First-principles data

[HSE06+D3(BJ)] C7H7N5O2S (P-1), at p = 1.5 GPa: computed direct band gap = 4.793 eV